Calculated properties

| crystal | space group | system | functional | density of states within about 0.4 eV of the Fermi energy [states/eV per atom] |
|---|---|---|---|---|
| hexagonal LaNi₄B | P6/mmm, No. 191 | - | BEEF-vdW | 0.569 |
| 6H-BaRuO3 | P63/mmc | Sb substituting for Ru (site 2 of 2), 1 in 6 | DFT (LDA) | 0.611 |